First-principles data

K₃NaH₂O₂Cl₂ (Pm) was studied in r²SCAN, where its mean distance from K to its 4 nearest neighbours equals 2.748 Å and its mean distance from Na to its 4 nearest neighbours equals 2.487 Å.

KNaHOCl (Pm) was studied in r²SCAN, where its mean distance from K to its 4 nearest neighbours equals 2.741 Å and its mean distance from Na to its 4 nearest neighbours equals 2.472 Å.